{"compound": "YInSnBr6", "space_group": "P312", "method": "SOGGA", "conduction-band effective mass [m₀]": 0.96}
{"compound": "ZrOHBr", "space_group": "No. 160", "method": "HSE06+D3", "conduction-band effective mass [m₀]": 0.88}
{"compound": "Ag3VSe4", "space_group": "No. 215", "method": "r2SCAN", "remark": "doubtful", "conduction-band effective mass [m₀]": 3.76}
{"compound": "rhombohedral chromic chloride", "space_group": "No. 148", "method": "r2SCAN", "remark": "doubtful", "conduction-band effective mass [m₀]": 2.69}
{"compound": "ordered PbS0.5Se0.5", "space_group": "No. 69", "method": "r2SCAN", "remark": "doubtful", "conduction-band effective mass [m₀]": 0.16}
{"compound": "CaY2Se4", "space_group": "No. 74", "method": "r2SCAN", "conduction-band effective mass [m₀]": 0.41}
{"compound": "Hf2SnS4Se2", "space_group": "No. 8", "method": "r²SCAN+D3(BJ)", "remark": "doubtful", "conduction-band effective mass [m₀]": 0.66}
{"compound": "MgPb2S2Se", "space_group": "No. 156", "method": "PBEsol", "conduction-band effective mass [m₀]": 0.25}
{"compound": "Cs2Pt2NiSe4", "space_group": "No. 69", "method": "PBEsol+U", "conduction-band effective mass [m₀]": 0.60}
{"compound": "Sb2OS2 (antimony oxysulfide)", "space_group": "No. 36", "method": "HSE06", "conduction-band effective mass [m₀]": 0.29}
{"compound": "Li2Nb2Se3S", "space_group": "P3m1", "method": "HISS", "remark": "doubtful", "conduction-band effective mass [m₀]": 0.50}
{"compound": "ordered Ba1.5Ca0.5AuO2Cl", "space_group": "No. 6", "method": "PBEsol", "conduction-band effective mass [m₀]": 0.66}
{"compound": "ScInGaCrO6", "space_group": "No. 146", "method": "PBEsol", "conduction-band effective mass [m₀]": 0.42}
{"compound": "Mg2SiGeO6", "space_group": "C2/m", "method": "PBEsol", "conduction-band effective mass [m₀]": 0.35}
{"compound": "Ca3V2O8 (tricalcium divanadate)", "space_group": "No. 12", "method": "mBJ", "conduction-band effective mass [m₀]": 2.95}
{"compound": "Bi4Y3InO12", "space_group": "No. 1", "method": "PBEsol", "conduction-band effective mass [m₀]": 1.54}
{"compound": "Hf2RuPdBi2", "space_group": "No. 122", "method": "v2-sregTM", "conduction-band effective mass [m₀]": 0.18}
{"compound": "KIBr", "space_group": "No. 12", "method": "HSE06", "conduction-band effective mass [m₀]": 0.78}
{"compound": "Mg2ZrO4", "space_group": "No. 12", "method": "r²SCAN+rVV10", "conduction-band effective mass [m₀]": 0.77}
{"compound": "Ge4SSe3", "space_group": "Cmc21", "system": "sheet, 2 layers", "method": "HSE06", "remark": "doubtful", "conduction-band effective mass [m₀]": 0.23}
{"compound": "Sc2AsPO8", "space_group": "No. 38", "method": "GAM", "conduction-band effective mass [m₀]": 1.16}
{"compound": "BaSr3Hf2Se8", "space_group": "Pm", "method": "r2SCAN", "conduction-band effective mass [m₀]": 0.63}
{"compound": "Ca2PbSnO6", "space_group": "P21/c", "method": "SCAN+rVV10", "conduction-band effective mass [m₀]": 0.46}
{"compound": "Rb3NbSeSTe2", "space_group": "Cm", "method": "r2SCAN", "conduction-band effective mass [m₀]": 1.06}
{"compound": "ordered In0.5Ga0.5S0.5Se0.5", "space_group": "No. 31", "method": "SCAN", "conduction-band effective mass [m₀]": 0.23}
{"compound": "BaAlGaSe4", "space_group": "No. 40", "method": "r2SCAN", "conduction-band effective mass [m₀]": 0.46}
{"compound": "Cd6Te5Se", "space_group": "No. 8", "method": "LDA", "conduction-band effective mass [m₀]": 0.04}
{"compound": "Ga5N3As2", "space_group": "No. 5", "method": "r2SCAN", "conduction-band effective mass [m₀]": 0.09}
{"compound": "SnZrBr6", "space_group": "C2/m", "method": "MGGAC", "remark": "doubtful", "conduction-band effective mass [m₀]": 1.17}
{"compound": "YGaI4", "space_group": "No. 12", "method": "HSE06", "remark": "doubtful", "conduction-band effective mass [m₀]": 0.82}
{"compound": "SiP (silicon monophosphide)", "space_group": "No. 160", "system": "nanosheet, 4L", "method": "r²SCAN+D3(BJ)", "conduction-band effective mass [m₀]": 0.25}
{"compound": "ordered Cd0.8Hg0.2Se0.2Te0.8", "space_group": "No. 82", "method": "r2SCAN", "conduction-band effective mass [m₀]": 0.07}